Within PBEsol ΔSCF on r²SCAN geometries, Cu substituting for Ga (Cu_{Ga}) in gallium antimonide (charge -2, atom: Sb with 1 Cu at 2.52 Å and 3 Ga at 2.63 Å, 2.5 Å from the defect) (remark: such values missed their lab check, which had only other elements; one k-point can split like atoms by about 0.3 eV; less sure, as charge may have moved towards the hole) is found to have a Sb 3d core-level shift relative to the perfect crystal of -0.68 eV.

The Al-Sb pair (Al_{Ge}–Sb_{Ge}) in germanium (at the measured lattice, charge 0, atom: Sb with 3 Ge at 2.61 Å and 1 Al at 2.63 Å, part of the defect) was studied in r²SCAN ΔSCF (remark: such values missed their lab check, which had only other elements; one k-point can split like atoms by about 0.3 eV), where its Sb 3d XPS chemical shift vs. Sb on the Ge site (q = +1) equals -0.47 eV, its Sb 3d initial-state CLS vs. Sb_Ge (q = +1) equals -0.51 eV and its final-state screening term in ΔEB(Sb 3d) relative to Sb_Ge(q = +1) equals 0.04 eV.